Calculated properties

Q: What does GGA-PBE give for Zr₃Sc₅Si₈ (C2)?
A: The average nearest-neighbor distance at the 7-coordinate Sc site is 2.813 angstrom.